Compound & Space group & Case & Functional & Remark & Result & lab value \\
\hline
Ru & - & (111) surface slab, t ≈ 13 Å, outermost Ru atoms replaced with Pd & GGA-PBEsol & - & DOS within ~0.2 eV of E$_F$ 1.198 states/eV per atom & - \\
AlW$_2$N(10$\bar{1}$0) & P6$_3$/mmc & film thickness 9.8 Å & GGA-PBEsol & - & E$_{vac}$ − E$_F$ 4.3 eV & - \\
LaOH & P4/nmm & $\mathrm{N_{O}}$ defect, N doping level: 12.5% & PBE0 & doubtful & calculated largest energy gap near the Fermi level 2.022 eV & - \\
ZnHgSSe(11$\bar{2}$0) & P3m1 & film thickness 4.0 Å & GGA-PBEsol & - & ionization energy 5.9 eV & - \\
orthorhombic Bi$_2$S$_3$ & - & nanosheet, 2-layer-thick film & SevenNet-0+D3(BJ) (machine-learned potential) & - & cleaving energy 0.7 J m⁻² & - \\
Ni$_3$CoFe$_2$ & C2 & - & PET-OMat-S (machine-learned potential) & - & cell volume per atom 11 Å³ per atom & - \\
GeSi$_2$C$_2$Sn & P3m1 & $\mathrm{B_{C}}$ defect (site 4 of 4), 1 in every 12 substituted & r2SCAN meta-GGA & - & energy of substitution -0.2 eV & - \\
Ti$_4$CN & F222 & - & SCAN & doubtful: it includes the strain energy of another functional's geometry & ΔH$_{mix}$ relative to Ti$_2$N (I41/amd) and Ti$_2$C (I41/amd) -10.77 meV atom⁻¹ & - \\
NbN & - & (11$\bar{2}$0) surface slab, t ≈ 9 Å, outermost Nb atoms replaced with Zr & GGA-PBE & - & DOS within ~0.2 eV of E$_F$ 0.539 states/eV per atom & - \\
NiCdSe$_2$(11$\bar{2}$0) & R3m & film thickness 4.1 Å & GGA-PBEsol & - & E$_{vac}$ − E$_F$ 5.2 eV & - \\
Sn3Bi2 & P-3m1 & (0001) surface, 7.0 Å film & r2SCAN+SOC & - & E$_{vac}$ − E$_F$ 3.9 eV & - \\
Ga3P2As & Imm2 & (100) surface, 5.8 Å film & GGA-PBEsol & - & surface formation energy 0.9 J m⁻² & - \\
1T-HfS2 & P-3m1 & sheet, 1 layer & PBE+D3(BJ) & - & ionization energy 6.3 eV & - \\
NiRuSi(10$\bar{1}$0) & P$\bar{6}$2m & film thickness 5.8 Å & r2SCAN meta-GGA & - & DOS within ~0.2 eV of E$_F$ 0.970 states/eV per atom & - \\
NiTiSi$_2$(100) & Pmn2$_1$ & film thickness 3.8 Å & SevenNet-l3i5 (machine-learned potential) & - & surface formation energy 1.3 J m⁻² & - \\
layered hexagonal AlN(10$\bar{1}$0) & - & film thickness 8.6 Å & GGA-PBE & - & ionization energy 4.8 eV & AlN (P63mc): ionisation energy 9.5 eV (air-exposed epitaxial film, unchanged after sputter and anneal, synchrotron ARUPS) \\
CdZrO3 & R3c & - & DFT-LDA & - & hole effective mass (harmonic mean over directions) 2.259 m_e & - \\
Al4TeSeS2 & P3m1 & - & HSE06 hybrid DFT & - & calculated largest energy gap near the Fermi level 1.048 eV; calculated HOMO-LUMO gap 1.048 eV & - \\
YLaO$_2$I$_2$ & Imma & nanosheet, layer number N = 1 & r2SCAN+D3(BJ) & - & ΔH$_f$ -3.1 eV/atom & - \\
Janus SnSSe & P3m1 & sheet, 3 layers & DFT-LDA & - & cleaving energy 0.2 J m⁻² & - \\
ordered PtS$_{0.4}$Se$_{1.6}$ & P$\bar{3}$m1 & neutral $\mathrm{Pt_{i}}$ defect, supercell size: 45 atoms, reference: pure elements & PET-OMat-S (machine-learned potential) & doubtful: it includes the strain energy of another functional's geometry & ΔE$_f$ 2.2 eV & - \\
WNbTe₄ & P6̄m2 & neutral tellurium on the niobium site, 24-atom cell, from the pure elements & MACE-MPA-0 (machine-learned potential) & doubtful: it includes the strain energy of another functional's geometry & ΔE$_f$ 3.0 eV & - \\
ordered W$_{0.25}$Mo$_{0.75}$Te$_2$ & P$\bar{6}$m2 & $\mathrm{Se_{Te}}$ defect (site 2 of 4), 1 in every 24 substituted & PET-OMat-S (machine-learned potential) & doubtful: it includes the strain energy of another functional's geometry & energy of substitution -0.5 eV & - \\
Ge$_2$Y$_2$Te$_5$ & P$\bar{3}$m1 & neutral $\mathrm{Y_{i}}$ defect, 36-site supercell & DFT-LDA & doubtful & total spin moment per cell 0.000 μB; largest single-site spin moment (m$_{max}$) 0.000 μB & - \\
GaB$_2$Al$_3$N$_6$ & P31m & - & PET-MAD-S 1.6 (machine-learned potential) & - & ΔH$_f$ -1.2 eV/atom & - \\
Al2PSb & R3m & (11-20) surface, 4.1 Å film & HSE06@PBE & - & ionization energy 5.9 eV & - \\
BiSb$_5$Te$_9$ & Cm & nanosheet, 2-layer-thick film & PBE+D3(BJ) & - & hole effective mass (harmonic mean over directions) 0.220 m_e & - \\
hexagonal Al₂CuSiN₄ & P6̄m2 & - & GGA-PBEsol & - & K$_0$ 211 GPa & - \\
Pb$_5$Zn$_3$O$_8$ & P4mm & $\mathrm{Ga_{Pb}}$ defect (site 1 of 5), 1 in every 10 substituted & PBE0 & - & calculated HOMO-LUMO gap 0.000 eV & - \\
Cs2Pb2Br5Cl & I4/mmm & - & r2SCAN meta-GGA & - & cell volume per atom 41 Å³ per atom & - \\
HfTi4N5 & R-3m & C substituting for N (site 3 of 3), 20% C & r2SCAN meta-GGA & - & lattice constant a 3.054 angstrom; cell parameter along the c axis 37.35 angstrom; mean distance between the dopant and its 6 nearest neighbours 2.141 angstrom; ΔV/V (per-atom volumes) 1.293 % & - \\
Al$_2$CuPt$_2$ & P3m1 & $\mathrm{Li_{Pt}}$ defect (next to 5 Al, 3 Cu and 3 Pt), 1 in every 12 substituted & GGA-PBEsol & - & DOS within ~0.4 eV of E$_F$ 0.398 states/eV per atom & - \\